Simulation summary

InS [Pnnm], +0.5% uniaxial strain along [001] | r²SCAN | electron effective mass: 0.37 m0; vs observed: unstrained InS (orthorhombic, Pnnm): electron mass 0.4 m_e
CS14 [R-3m] | HSE06+D3(BJ) | electron effective mass: 0.56 m0